According to HSE, Zr7GeV16O56 (space group R-3) has a theoretical band gap of 4.03 eV.